Calculated properties

formula & symmetry & functional & remark & result \\
\hline
SrNiF4 & Cmc21 & r2SCAN+U & has imaginary modes & most negative phonon frequency -36 cm⁻¹; highest lattice vibrational frequency 538 cm⁻¹; maximum ω$_{LO}$(Γ) 530 cm⁻¹ \\
Mn$_{3}$Ga$_{2}$O$_{8}$ & #12 & r2SCAN+U & - & dν/dP of the highest-wavenumber mode 5.0 cm-1/GPa; γ$_{i}$ of the highest-frequency mode 0.74; lowest Grüneisen parameter among modes from 50 cm-1 upward -0.22; B$_{0}$ 114 GPa \\